Calculations on GaInZnSe4 [I-4] with r²SCAN+rVV10, from the elastic constants yield a longitudinal sound speed of a polycrystal of 3.75 km/s, a shear sound speed of a polycrystal of 2.10 km/s and a Debye temperature from the elastic constants of 235 K.
With r²SCAN, from the elastic constants, we obtain for spinel Sc2ZnSe4 a longitudinal sound speed of a polycrystal of 4.80 km/s, a shear sound speed of a polycrystal of 2.52 km/s and a Debye temperature from the elastic constants of 290 K.
With r²SCAN, from the elastic constants, we obtain for AgErO2 [R-3m] a longitudinal sound speed of a polycrystal of 4.57 km/s, a shear sound speed of a polycrystal of 2.02 km/s and a Debye temperature from the elastic constants of 252 K.
Calculations on Cs3AuO (cesium auride oxide) [P63/mmc] with r²SCAN+rVV10, from the elastic constants yield a longitudinal sound speed of a polycrystal of 1.92 km/s, a shear sound speed of a polycrystal of 0.93 km/s and a Debye temperature from the elastic constants of 85 K.
With r²SCAN, from the elastic constants, we obtain for GaGeO3 [P-31m] a longitudinal sound speed of a polycrystal of 6.60 km/s, a shear sound speed of a polycrystal of 3.53 km/s and a Debye temperature from the elastic constants of 495 K.
With r²SCAN+U, from the elastic constants, we obtain for MnLi2GeO4 [Pmn21] a longitudinal sound speed of a polycrystal of 6.10 km/s, a shear sound speed of a polycrystal of 3.27 km/s and a Debye temperature from the elastic constants of 485 K.
With r²SCAN+rVV10, from the elastic constants, we obtain for MgGaAlS4 [I-4] a longitudinal sound speed of a polycrystal of 5.39 km/s, a shear sound speed of a polycrystal of 2.99 km/s and a Debye temperature from the elastic constants of 350 K.
Calculations on YLi5S4 [C2/m] with r²SCAN+rVV10, from the elastic constants yield a longitudinal sound speed of a polycrystal of 6.33 km/s, a shear sound speed of a polycrystal of 3.76 km/s and a Debye temperature from the elastic constants of 479 K.
Calculations on Be2BaN2 [I4/mcm] with r²SCAN, from the elastic constants yield a longitudinal sound speed of a polycrystal of 6.47 km/s, a shear sound speed of a polycrystal of 3.75 km/s and a Debye temperature from the elastic constants of 500 K.
With r²SCAN, from the elastic constants, we obtain for 2H-copper aluminum oxide [P63/mmc] a longitudinal sound speed of a polycrystal of 7.72 km/s, a shear sound speed of a polycrystal of 4.15 km/s and a Debye temperature from the elastic constants of 622 K.
With r²SCAN, from the elastic constants, we obtain for Ni2FeSbO6 [R3] a longitudinal sound speed of a polycrystal of 7.13 km/s, a shear sound speed of a polycrystal of 3.76 km/s and a Debye temperature from the elastic constants of 573 K.
Calculations on gahnite (zinc aluminate) with r²SCAN, from the elastic constants yield a longitudinal sound speed of a polycrystal of 8.83 km/s, a shear sound speed of a polycrystal of 4.88 km/s and a Debye temperature from the elastic constants of 759 K.